Computed values

PW91 predicts that Nb2Mo4IrPt (space group Pm) (+1.6% uniaxial strain along [010], other dimensions held) has an electronic DOS in a window of about ±0.2 eV centered on the Fermi energy of 1.194 states/eV per atom, an energy difference ΔE with respect to the unstrained lattice of 5.824 meV per atom and an applied uniaxial stress (σ > 0 for tension) of 6.989 GPa.
r2SCAN+D3(BJ) gives Nb<sub>2</sub>WMoS<sub>8</sub> (space group Pmm2) (biaxially strained by -1% in the (010) plane) a longest W bond length in the first coordination shell of 2.414 Å and a perpendicular strain ε<sub>⊥</sub> along the (010) normal of 0.226 %.
PBE gives Li3Ge (space group Fm-3m) a heat of formation of -0.33 eV/atom.
PET-OMAD-S (machine-learned potential) predicts that InTl<sub>2</sub>GaSe<sub>4</sub> (space group P2/m) (under biaxial strain of +1.5% in the (001) plane, other dimensions fixed) has an energy difference ΔE with respect to the unstrained lattice of 3.721 meV per atom and a mean in-plane normal stress in the tension-positive convention of 1.535 GPa.
HSE06@PBE predicts that MgZnO2 (space group R-3m) (-3% uniaxial strain along [0001], other dimensions held) has a theoretical bandgap energy of 4.74 eV. In the lab, Mg0.5Zn0.5O (alloy) shows a band gap of 4.5 eV (film, metastable solid solution).
mBJ predicts that YScAl2O6 (space group P-3m1) (-2.4% biaxial strain in the (10-10) plane) has a theoretical bandgap energy of 5.45 eV.
LAK predicts that rhombohedral MgNiFe₄O₈ (magnesium nickel iron oxide) (space group R3m) (-0.8% biaxial strain in the (0001) plane) (remark: not the ground state) has a highest spin moment of any atom of 4.179 μ_B.
PBE predicts that GaScBN<sub>3</sub> (space group P3m1) (remark: doubtful: it includes the strain energy of another functional's geometry) has a heat of formation of -0.55 eV/atom.
GW (G0W0 from PBE) predicts that cubic BAs (space group F-43m) (+2.25% shear, axes [001] and [110]) has a theoretical E<sub>g</sub>^dir of 3.811 eV. As measured, unstrained BAs (F-43m) has a smallest direct gap of 4.12 eV (298 K, ellipsometry).
PBEsol predicts that La<sub>2</sub>TiCoO<sub>6</sub> (space group Fm-3m) (at a pressure of 8 GPa) (remark: doubtful) has a V/N of 11.0 Å^3/atom.
PBEsol gives Mn<sub>2</sub>RuPtAs<sub>2</sub> (space group Pmn2<sub>1</sub>) a magnetic moment per atom of 1.06 μB per atom.
PET-OMat-S (machine-learned potential) predicts that KLaSTe (space group R3m) has a G<sub>VRH</sub> of 17.59 GPa, a modulus of elasticity (Hill average) of 44.02 GPa, a C<sub>11</sub> of 59.87 GPa, a C<sub>12</sub> of 18.70 GPa, a C<sub>13</sub> of 17.02 GPa and a C<sub>33</sub> of 43.34 GPa.
PBE predicts that GeSi<sub>4</sub>C<sub>4</sub>Sn (space group Imm2) (biaxially strained by +1% in the (001) plane) has a longest C bond length in the first coordination shell of 1.965 Å and a perpendicular strain ε<sub>⊥</sub> along the (001) normal of -0.640 %.
PBE gives NdCoNi2B4 (space group Pm) an electronic DOS in a window of about ±0.2 eV centered on the Fermi energy of 0.786 states/eV per atom, a spin polarization near E<sub>F</sub> of 30.38 % and a highest spin moment of any atom of 2.850 μ_B.
rSCAN gives a two-dimensional structure of Pt<sub>3</sub>TeS<sub>2</sub>Se<sub>3</sub> an electron affinity (EA) of 4.41 eV.
PBEsol predicts that AlGaPAs (space group Pmc2<sub>1</sub>) (at a pressure of 0.5 GPa) has a V/N of 21.4 Å^3/atom.